LaCu2CmO4 in P-3m1
functional: r²SCAN
sizes of spin moments (with spin-orbit coupling, Cm): 6.26 μB